First-principles data

Compound, Theory, Remark, Result
tetragonal SrHBr(001) with an orthorhombic FeAl3Si2(001) overlayer, r2SCAN+rVV10, this method failed a lab check: work of separation, work of separation per unit area 0.286 J/m^2
P-3m1 Ag2F(10-10) on I41/amd ZrSiO4(110), r2SCAN+rVV10, this method failed a lab check: work of separation, work of separation per unit area 1.22 J/m^2
palmierite-type Ba3P2O8(0001) with a cubic SrCl2(111) overlayer, r2SCAN+rVV10, -, work of separation per unit area 0.183 J/m^2; shortest nearest-neighbour distance across the interface 3.37 Å; interface dipole (ID) 0.333 eV
orthorhombic Ba2ZnAs2(010) with a cubic KBr(110) overlayer, r2SCAN+rVV10, -, work of separation per unit area 0.338 J/m^2; shortest nearest-neighbour distance across the interface 3.32 Å; interface dipole (ID) -0.324 eV
orthorhombic Sc2Te3(001) with a cubic CaSe(100) overlayer, r2SCAN+rVV10, -, work of separation per unit area 0.410 J/m^2; shortest nearest-neighbour distance across the interface 2.87 Å; interface dipole (ID) -1.12 eV
"orthorhombic FeSe2(010) with a cubic KBr(100) overlayer, coincidence cell 2", r2SCAN+rVV10, -, work of separation per unit area 0.330 J/m^2; shortest nearest-neighbour distance across the interface 3.11 Å; interface dipole (ID) -1.29 eV
tetragonal SrO2(001) with a cubic BaO(100) overlayer, r2SCAN+rVV10, -, work of separation per unit area 0.454 J/m^2; shortest nearest-neighbour distance across the interface 2.54 Å; interface dipole (ID) -0.647 eV
F-43m AlP(100) on Fm-3m HoN(100), r2SCAN+rVV10, -, work of separation per unit area 1.68 J/m^2; shortest nearest-neighbour distance across the interface 1.88 Å; interface dipole (ID) 2.07 eV
"B1 MgO(100) with a hexagonal MgB2(10-11) overlayer, coincidence cell 2", r2SCAN+rVV10, this method failed a lab check: work of separation, work of separation per unit area 0.639 J/m^2
Pmmn Ag3Sn(001) on P63/mmc BN(0001), r2SCAN+rVV10, this method failed a lab check: work of separation, work of separation per unit area 0.365 J/m^2
"Fm-3m CaSe(100) on P4/nmm BaHfN2(001), fit 2", r2SCAN+rVV10, -, work of separation per unit area 0.402 J/m^2; shortest nearest-neighbour distance across the interface 2.51 Å; interface dipole (ID) 0.943 eV
cubic MgS(100) with a cubic NaCl(100) overlayer, r2SCAN+rVV10, -, work of separation per unit area 0.228 J/m^2; shortest nearest-neighbour distance across the interface 2.75 Å; interface dipole (ID) -0.129 eV
cubic Rb2PtCl6(111) with an α-CaF2(111) overlayer, r2SCAN+rVV10, -, work of separation per unit area 0.359 J/m^2; shortest nearest-neighbour distance across the interface 2.61 Å; interface dipole (ID) 0.443 eV
tetragonal SnO2(100) with a cubic TiC(100) overlayer, r2SCAN+rVV10, this method failed a lab check: work of separation, work of separation per unit area 1.69 J/m^2
Pm-3m TmTl(100) on Fm-3m MnSe(100), r2SCAN+rVV10, this method failed a lab check: work of separation, work of separation per unit area 2.03 J/m^2
"cubic ZnS(111)B with a body-centered cubic Mo(111) overlayer, coincidence cell 3", r2SCAN+rVV10, this method failed a lab check: work of separation, work of separation per unit area 2.28 J/m^2